Task: estimate the r²SCAN+rVV10 result for the reaction [C4H9S]* + Hf(NMe2)4 → NMe2* + [C4H9S]Hf(NMe2)3 (Hf(NMe2)4 = tetrakis(dimethylamido)hafnium) at a full inhibitor layer of butanethiol (bound by BuSH + OH* → C4H9S* + H2O; 3.8 per nm²), less one molecule per cell, on model Ru native oxide: disordered RuO2 overlayer on Ru(0001), 3.8 OH per nm² (1.57 nm² of surface per supercell) (remark: not checked against measurements; from a constrained structure, not a true saddle; its electronic state is in doubt; one patch of a glass that a learned potential made; the reference layer relaxed to a lower form; the true top may be higher).
Answer: ΔE_TS (vs. separated reactants) -0.83 eV